| formula | system | theory | remark | mean bond distance around K [Å] | shortest K–ligand distance [Å] | effective number of neighbours coordinating potassium | maximum K displacement from the ideal position [Å] | mean bond distance around Ta [Å] | shortest Ta–ligand distance [Å] |
|---|---|---|---|---|---|---|---|---|---|
| Nb-doped KTaO$_3$ perovskite (1 Nb replacing Ta per 8 f.u.) | R3m structure at its equilibrium lattice parameters | r2SCAN+rVV10 | not checked against measurements | 2.817 | 2.799 | 12.0 | 0.02 | 1.991 | 1.948 |